BaSrRu2Ge2 (P4mm) by DFT-r2SCAN → lightness (L*) 69, a* coordinate in CIELAB color space 0.00, yellowness (b*) 3, CIE 1976 a,b chroma 3